DFT results

RhAl3 (Pm-3n) by DFT-PBEsol => electronic density of states near the Fermi level (within about 0.2 eV) 0.170 states/eV per atom, Hill-averaged shear modulus G$_{H}$ 94.04 GPa, VRH Young's modulus 232.1 GPa, elastic stiffness c11 294.9 GPa, elastic stiffness c12 70.67 GPa, elastic stiffness c44 83.60 GPa
TiHfSi (P4/nmm), +1.6% [110] uniaxial strain by TM => electronic density of states near the Fermi level (within about 0.2 eV) 0.813 states/eV per atom, E$_{strain}$ 2.934 meV/atom, tension-positive uniaxial stress 3.803 GPa
CoFeB$_{2}$ (Imm2), constrained to the FeRuB$_{2}$ lattice by OFR2 => electronic density of states near the Fermi level (within about 0.2 eV) 0.692 states/eV per atom, average Fermi velocity 2.402 10⁵ m/s, spin polarisation of the electronic states near the Fermi level -1.53 %, maximum local spin moment 0.859 μB
CuRh (P4/nmm) by DFT-r2SCAN => electronic density of states near the Fermi level (within about 0.2 eV) 0.936 states/eV per atom, average Fermi velocity 2.991 10⁵ m/s, Hill-averaged shear modulus G$_{H}$ 87.57 GPa, VRH Young's modulus 230.3 GPa, elastic stiffness c11 329.2 GPa, elastic stiffness c12 140.3 GPa
Au2In3Sb (R3m) by mBEEF => electronic density of states near the Fermi level (within about 0.2 eV) 0.352 states/eV per atom
In$_{3}$Sc$_{2}$La (P4/mmm) by rMS-RPBEl => electronic density of states near the Fermi level (within about 0.2 eV) 0.622 states/eV per atom
Pd$_{3}$Sr$_{2}$ (Immm) by BEEF-vdW => electronic density of states near the Fermi level (within about 0.2 eV) 0.377 states/eV per atom
Cd$_{3}$Sn$_{2}$SSe$_{4}$ (R3m) by DFT-PBEsol => electronic density of states near the Fermi level (within about 0.2 eV) 0.092 states/eV per atom
ZnV$_{6}$Sb (Pm$\bar{3}$) by DFT-HSE06 => electronic density of states near the Fermi level (within about 0.2 eV) 1.078 states/eV per atom
PdCu4Bi (F-43m) by DFT-r2SCAN => electronic density of states near the Fermi level (within about 0.2 eV) 0.380 states/eV per atom
CdAu$_{2}$Sr (R$\bar{3}$m) by DFT (LDA) => electronic density of states near the Fermi level (within about 0.2 eV) 0.387 states/eV per atom, average Fermi velocity 8.580 10⁵ m/s
BaZn$_{2}$GeGa (I4mm) by vdW-DF3-opt2 => electronic density of states near the Fermi level (within about 0.2 eV) 0.332 states/eV per atom
RhAlMo$_{2}$ (Cmmm) by DFT (LDA) (remark: doubtful) => electronic density of states near the Fermi level (within about 0.2 eV) 0.662 states/eV per atom, average Fermi velocity 4.592 10⁵ m/s
TiTe$_{3}$ (P2$_{1}$/m), under 2 GPa pressure by HSE06+D3(BJ) => electronic density of states near the Fermi level (within about 0.2 eV) 0.225 states/eV per atom
V$_{2}$Zr$_{2}$C$_{3}$Si (Imm2) by DFT-r2SCAN => electronic density of states near the Fermi level (within about 0.2 eV) 0.433 states/eV per atom
RuPbF$_{6}$ (R$\bar{3}$) by BEEF-vdW => electronic density of states near the Fermi level (within about 0.2 eV) 0.706 states/eV per atom, spin polarisation of the electronic states near the Fermi level -100 %, maximum local spin moment 1.542 μB